DFT results

* (001) Cd₂PF surface in No. 141: r2SCAN+rVV10 surface energy 0.37 J/m²
* (011̄3) Na₂MgMn₂P₂F₂ surface in No. 164: r2SCAN surface energy 0.70 J/m²
* (112̄3) ZrCo₃ surface in No. 166: r2SCAN surface energy 2.37 J/m²
* MoFe3Al6Si2 in P4/nmm, (111) surface: PBEsol surface energy 2.00 J/m²
* (112̄) Al₂W₃N₆ surface in No. 8: r2SCAN (remark: may be polar) surface energy 2.77 J/m²
* (001) Ca₂Mn₂C₃ surface in No. 12: r2SCAN surface energy 0.87 J/m²
* (122) V₃FeNi₂Si₃ surface in No. 38: r2SCAN surface energy 2.36 J/m²
* MgAl2Se4 in Pm, (111) surface: r2SCAN surface energy 0.35 J/m²
* (110) YBO₃ surface in No. 62: r2SCAN surface energy 0.29 J/m²
* (011) Zr₃Co₃GaSi₂ surface in No. 62: r2SCAN surface energy 2.16 J/m²
* (100) Na₂Mn₂GeO₅ surface in No. 62: r2SCAN surface energy 0.24 J/m²
* (001) MnCoAl₂ surface in No. 123: r2SCAN surface energy 1.87 J/m²